The initial uptake of bis(ethylbenzene)molybdenum after the inhibitor butanethiol (100 Pa; a full layer wherever it stays) on adsorbate-free TiN(100) paired with non-crystalline SiO₂ bearing 4.1 OH per square nanometre (p_precursor = 10 Pa) was studied in transition-state theory on optB88-vdW//r2SCAN+rVV10 (no better than guessing on published processes) (remark: r2SCAN+rVV10 missed its lab check on sticking probabilities; first steps on ideal surfaces, not a film's selectivity; one patch of a glass that a learned potential made; the limits are for a further step that takes 1 s or no time; the slab has a lower form; this approach missed its lab check on selectivity; uptake on SiO2 is rough; uptake on TiN(100) is rough), where its lower bound of log10 of the TiN(100)-to-SiO₂ uptake-rate ratio at 150 °C equals -49.9, its lower bound of log10 of the TiN(100)-to-SiO₂ uptake-rate ratio at 250 °C equals -39.4, its lower bound of log10 of the TiN(100)-to-SiO₂ uptake-rate ratio at 350 °C equals -33.1, its upper limit of lg(R_TiN(100)/R_SiO₂) at T = 150 °C equals -46.7, its upper limit of lg(R_TiN(100)/R_SiO₂) at T = 250 °C equals -35.1 and its upper limit of lg(R_TiN(100)/R_SiO₂) at T = 350 °C equals -27.2.